DFT results

a shorted capacitor of wurtzite Al0.67Sc0.33N (0001) between Ti-ended TiN(111) electrodes, 8 cation planes thick, ordered alloy with zigzag chains of the rarer cation, rock-salt TiN strained to fit the film, abrupt single-domain model, with 1/3 N removed for each outermost cation at its top interface, at the top electrode by PBEsol on r2SCAN+rVV10 geometries (remark: the same calculation in r2SCAN+rVV10 missed its lab check; the electrode is strained by up to 5.6%; a band edge may be pinned at the Fermi level; includes any change in the interface's bonding) -> change in electron barrier height on polarisation reversal (pointing away from the electrode minus towards it) -0.13 eV